Simulation summary

Ba8IrPdPt2 in Cmmm by r2SCAN meta-GGA -> first-neighbor distance r(Ba–Ir) 3.06 angstrom, first-neighbor distance r(Ba–Pt) 3.12 angstrom, first-neighbor distance r(Ba–Pd) 3.19 angstrom
Mn2ScS4 in P4_1 by r2SCAN meta-GGA -> first-neighbor distance r(Mn–S) 2.36 angstrom, first-neighbor distance r(Sc–S) 2.53 angstrom
Ti2FeRh2CuAl2 in P-4m2 by r2SCAN meta-GGA -> first-neighbor distance r(Ti–Fe) 2.57 angstrom, first-neighbor distance r(Ti–Rh) 2.57 angstrom, first-neighbor distance r(Fe–Al) 2.60 angstrom, first-neighbor distance r(Rh–Al) 2.60 angstrom, first-neighbor distance r(Cu–Al) 2.61 angstrom
C20H18O2 in P-1 by r2SCAN+rVV10 -> first-neighbor distance r(H–O) 0.97 angstrom, first-neighbor distance r(C–H) 1.08 angstrom, first-neighbor distance r(C–O) 1.22 angstrom, minimum C–C interatomic distance 1.33 angstrom